ZnCu<sub>2</sub> [Cmcm, orthorhombic] / PET-MAD-S 1.6 (machine-learned potential) / volume 12.1 Å³/atom
TiSiC<sub>2</sub> [R3m, rhombohedral], substitutional hafnium on the titanium site, biaxially strained by -1% in the ordered crystal's own (0001) plane, 1 out of 16 / HSE06 / calculated widest gap near the Fermi level 2.092 eV / calculated gap between filled and empty levels 2.092 eV